Simulation summary

Zr2HfO6 (space group C2), -3% uniaxial strain along [001] / GGA-PBE / average volume per atom 25.2 Å^3/atom
hafnium silicate (space group P63mc) / LDA (remark: doubtful) / hole conductivity effective mass (directional harmonic mean) 2.150 m0
NiFeO2 (space group C2/m), +1% uniaxial strain along [010] / RPBE / largest atomic spin magnetic moment 3.457 Bohr magnetons / ΔE vs. the undeformed cell 0.526 meV atom⁻¹ / uniaxial stress σ (positive in tension) 1.000 GPa
ordered Sn0.25Si1.75GeC (space group P3m1) / LDA / theoretical E_gap 0.00 eV